Calculated properties

clean Cu(111) single-crystal surface, ordered monolayer of the phosphonic acid C2H7O3P (R-PO(OH)2 → RPO3H* + ½ H2, R = ethyl), 3.64 molecules/nm², 1 per cell by r2SCAN+rVV10 on rev-vdW-DF2 geometries (remark: not checked against measurements) → reaction energy per molecule (from the uncoated surface and the gas, negative if favourable) -1.72 eV, work function of the uncoated surface 4.95 eV
tetragonal (P42/nmc) Hf0.5Zr0.5O2 with Lu on 6.25% of the cation sites and compensating vacancies on 1.56% of the O sites, clamped to the polar phase's (001) plane at -2% biaxial strain, in its own lowest orientation, one quasi-random Hf15Zr15Lu2O63 cell by r2SCAN+rVV10 → density 8.599 g/cm³, effective polar phonon frequency 235 cm-1